r2SCAN-D4//ωB97X-D3(BJ) predicts that the gas-phase ion-pair formation e⁻ + PtMe2(PMe3) → PtMe(PMe3)⁺ + CH3⁻ + e⁻ (remark: not checked against measurements) has a thermochemical threshold at 0 K of 8.34 eV.
ωB97X-D3(BJ) predicts that the gas-phase ligand exchange NbH3Cp2 + AlH3 → NbH4Cp + AlH2Cp has a Nb-H distance (new bond, first product) of 1.73 Å, a Mayer bond order of the first product's new niobium–hydrogen bond of 0.93, a Hirshfeld charge of Nb in the first product of 0.53 e, a length of the newly formed Al–C bond in the second product of 2.23 Å, a Mayer's bond order for the new aluminum-carbon bond in the second-listed product of 1.88 and a Hirshfeld partial charge q(Al) in the second product of 0.40 e.
DFT-HSE06 predicts that Tiᵢ in Ge (at the measured lattice, charge +1, spin 3/2, about Td symmetry, nucleus: Ge with 4 Ge at 2.45 Å, 6.19 Å from the atom with the most spin, mean of 12 alike) (remark: the isotropic part lacks core polarization) has a ⁷³Ge isotropic HF parameter a of -1.34 MHz and a b(⁷³Ge) (hyperfine tensor with A∥ = a + 2b) of -0.04 MHz.
LAK on r2SCAN geometries predicts that P6_3mc GaN with a substitutional Sn_N concentration of 6.1×10²⁰ cm⁻³ (1.39% of N sites) (without spin-orbit coupling, periodic arrangement of neutral dopant atoms, undoped bulk r2SCAN cell dimensions) (remark: not checked against measurements) has a Sn character of the CBM of 0.5 % and an exchange splitting of the conduction band minimum (minority minus majority spin) of 0.009 eV.
PBEsol on HSE06 geometries predicts that In on Si's site next to interstitial Ni in diamond cubic Si (space group Fd-3m) (charge 0, spin 1/2, about Cs symmetry) has a total spin-up minus spin-down population of the In atoms of 0.08 electrons, a total spin-up minus spin-down population of the Ni atoms of 0.15 electrons and a total spin-up minus spin-down population of the Si atoms of 0.76 electrons.
PBE0-D3(BJ) on r2SCAN+rVV10 geometries predicts that the reaction Ge-Ge + H2S → Ge-SH + H-Ge of one molecule with one Ge-Ge bond in vitreous GeSe (for one 2.72 Å bond taken as typical, between an attacked Ge with 2 Se and 1 Ge nearest neighbours and a leaving Ge with 2 Se and 2 Ge at 114°, 115° and 127° to the bond) (remark: not checked against measurements; a learned potential made the glass; other bonds change too; includes a lasting rearrangement of the glass) has an energy of the pre-reaction complex relative to the gas-phase molecule and the bare glass of 1.02 eV.
harmonic transition-state theory on rev-vdW-DF2 predicts that the reaction Ir(MeCp)(cod)* → Ir(cyclo[CCH2CH2CHCHCH2CH2CH])(MeCp)* + H* on Ir(211) (cod: 1,5-cyclooctadiene) (remark: this method missed its lab check on barriers; an adsorbate's ring lies on the surface, and has nearly left its metal) has a log10(k_f/s⁻¹) at 200 °C of 10.7, a log10(k_f/s⁻¹) at 300 °C of 11.1, a log10(k_f/s⁻¹) at 400 °C of 11.4 and a 300 °C reverse rate constant per site at unit coverages, log10(k/s⁻¹) of -3.1.
r2SCAN+rVV10 on rev-vdW-DF2 geometries predicts that an ordered monolayer of the phosphonic acid C6H6F9O3P (R-PO(OH)2 → RPO3H* + H*, R = 1H,1H,2H,2H-perfluorohexyl, H* on a surface anion) on bare m-ZrO₂(-111) surface (remark: this kind of calculation missed its lab check; at one density or more, protons moved, so the layer isn't quite the equation's product) has a preferred areal density based on per-molecule energy (2.25 versus 3.38) of 2.25 molecules/nm².
optB86b-vdW on r2SCAN geometries gives vacancy-assisted calcium migration in TaSi₂ (space group P6₂22, hexagonal) (substitutional on the Si site, paired with V_Si) (remark: the same calculation in r2SCAN missed its lab check) an extrinsic diffusion activation energy (fixed vacancy concentration) of 0.62 eV.
DFT-r2SCAN predicts that an O atom (bonded to 2 In and 1 Zn; 3.00 Å from the defect) at interstitial H (charge -1; as H on metal; nearest metals In at 1.8 Å, In at 1.9 Å, Zn at 2.2 Å, Zn at 3.5 Å and In at 3.5 Å) in amorphous indium-zinc oxide (5:1 In:Zn) (remark: not checked against measurements; a learned potential made the glass; usually not the lowest form at this charge; without the cell's charged background, about 0.2 eV higher per unit of positive charge; with the core hole its sign may differ) has an initial-state O 1s core-level binding energy shift relative to the O average in the defect-free film of -0.62 eV and a ΔE_B(O 1s, initial state) with respect to the same site in the defect-free cell of 0.14 eV.
one-shot HSE06 on r2SCAN+rVV10 orbitals and geometries predicts that a polar o-phase (Pca21) ZrO₂ (100) film with 6 layers of metal ions and vacuum on both sides (polarization ∥ c, clean 1 × 2 supercell (51 Å²), 1 Sn in place of Zr, outermost cation layer) (remark: not checked against measurements; the doped film is only metastable; the k-mesh can miss a band edge) has an IP (surface near the dopants) of 8.25 eV, an energy from the valence band maximum to the vacuum level at the far face of 8.35 eV, an electron affinity (EA) at the face closest to the dopants of 3.69 eV, a χ (surface far from the dopants) of 3.79 eV and a calculated E_gap (counting any surface states) of 4.55 eV.
DFT-PBEsol gives Ta₄₈Al₁₂N₄₀ in amorphous form (rapidly cooled from the liquid state) (remark: a learned potential made the glass) a density of states at the Fermi level of 0.37 states/(eV atom).
RPBE ΔSCF on r2SCAN+rVV10 geometries gives a Cl atom (bonded to B, and to Ta of the surface; one of 2 alike) of intact adsorbed BCl3 on clean cubic TaN(100) in a distorted geometry (areal coverage of 0.65 per square nanometer) (remark: not checked against measurements; the thin slab distorts; the surface is metastable, as it has a lower form; the slab is probably too thin, so it may be 0.4 eV off; a bond of the surface opens) a ΔBE(Cl 2p3/2) vs. Cl bonded to B in BCl₃(g) (adsorbate-free surface work function Φ added) of -3.21 eV.
r2SCAN+rVV10//rev-vdW-DF2 gives the reaction MoCl5* → MoCl4* + Cl* on Si-terminated tetragonal MoSi2(112) precovered with 3.2 N(CH3)2 per nm² (1.24 nm² cell) (remark: the same calculation in rev-vdW-DF2 missed its lab check on clean surfaces' barriers) a reaction barrier measured from the adsorbed reactant of 0.59 eV, an apparent activation energy relative to the gas-phase reactant of -2.18 eV and a transition-state energy relative to that on the clean surface, both referenced to the gas phase of 1.61 eV.
RPBE gives AlSb (space group F-43m, cubic) (under (111)[1-10] shear, all other stress components relaxed) a Cauchy shear stress at 21% shear strain of 4.08 GPa, a Cauchy shear stress at 24.5% shear strain of 4.36 GPa, a Cauchy shear stress at 28% shear strain of 4.44 GPa and a Cauchy shear stress at 31.5% shear strain of 4.34 GPa.
PBEsol + Landauer transport gives Mn substituting for Si at the Σ3 (112)[1-10] symmetric tilt grain boundary in fluorite CoSi2 (0.96 solute atoms per nm²) (remark: the same calculation in r2SCAN missed its lab check on pure metals' clean boundaries; what a magnetic solute adds depends strongly on the functional; may not be converged) a spin-up resistance-area product of 3.27 fΩ m² and a specific resistance for spin-down electrons of 3.63 fΩ m².
harmonic transition-state theory on RPBE//rev-vdW-DF2 predicts that CH₂C(O)CHC(a) → CH₂CCHC(a) + O(a) on the Al-terminated (10-11) face of Ni₂Al₃ has a log10(k_f/s⁻¹) at 200 °C of -0.2, a log10(k_f/s⁻¹) at 300 °C of 2.3, a log10(k_f/s⁻¹) at 400 °C of 4.0 and a 300 °C reverse rate constant per site at unit coverages, log10(k/s⁻¹) of -4.1.
DFT-r2SCAN gives an O atom (bonded to 1 Ga and 3 Zn; to 1 Ga and 2 Zn without the defect; 2.59 Å from the defect) at an O vacancy (charge 0; the missing O was bonded to 1 Ga and 3 Zn; nearest metals Ga at 1.4 Å, Zn at 1.7 Å, Zn at 1.8 Å, Zn at 2.5 Å and Zn at 3.5 Å) in amorphous In-Ga-Zn oxide (In:Ga:Zn = 1:3:6) (remark: such values missed their lab check; a learned potential made the glass) a ¹⁷O quadrupole coupling constant (C_Q) of 4.54 MHz and a η_Q of 0.54.
DFT-HSE06 gives the (Hf_{La}–Oᵢ) defect complex in A-type La₂O₃ (global-minimum configuration found for each charge state) (remark: not checked against measurements) a charge-state +2 relaxation volume, Fermi level pinned to the valence band edge of 7.2 Å^3 and a trace of the relaxation volume tensor for q = +2, E_F at the CBM of 8.9 Å^3.
DFT-r2SCAN gives Nb_{Ga} in GaAs (global-minimum configuration found for each charge state) a (+/0) level relative to the valence band maximum of 0.13 eV, a pressure coefficient of the energy separation from the VBM up to the (+1/0) level of -7 meV/GPa and a pressure dependence of the (+1/0) level depth below E_C, d(E_C − E_T)/dP of 118 meV/GPa.
PBEsol + non-self-consistent spin-orbit coupling on rescaled r2SCAN geometries gives a free-standing 0.23 nm thick (100) film of HfN (space group Fm-3m, cubic) (1 atom thick, at 300 K, current in the [011] direction) (remark: not checked against measurements; functionals differ widely on its moments) a ballistic electrical conductance per unit transverse length of 4.20 G₀/nm, a G_ballistic/A of 1.45 ×10¹⁵ S/m², a ballistic conductance per unit area relative to bulk of 1.27 and a conductivity relative to bulk at the same constant relaxation time of 0.668.
TASK predicts that a Ga vacancy near the amorphous SiO₂/amorphous InGaZnO₄ interface (2.6 Å from interface 1 on the amorphous InGaZnO₄ side) (remark: one site in one model; the glass itself may hold the carrier; includes a wider rearrangement of the stack; the same calculation in HSE06 missed its lab check) has an E_t − E_v (-1/-3), a-InGaZnO₄ of 0.61 eV.
DFT-r2SCAN predicts that the (Li_{Al}–Hᵢ) defect complex in AlN (charge state -1) (remark: such values missed their lab check, which had only other elements) has an Al 2p ΔBE (initial state, defective minus perfect crystal, 3-atom average at 3.0 Å from the defect center) of -0.28 eV, an Al 2p ΔBE (initial state, defective minus perfect crystal, 5-atom average at 3.1 Å from the defect center) of -0.76 eV and an Al 2p ΔBE (initial state, defective minus perfect crystal, 3-atom average at 3.2 Å from the defect center) of -0.70 eV.
RPBE gives the (In_{Co}–V_{Co}) defect complex in hcp Co (space group P6₃/mmc, hexagonal) (in the most stable geometry along its diffusion pathway) (remark: a rival form or path lies close; this method missed its lab check) a lowest eigenvalue of the elastic dipole tensor (positive for lattice expansion) of 4.0 eV, a second-largest principal component of the elastic dipole tensor (positive if the defect expands the lattice) of 7.1 eV and a P_1 (elastic dipole principal values ordered P_1 ≥ P_2 ≥ P_3, positive for dilatation of the crystal) of 10.6 eV.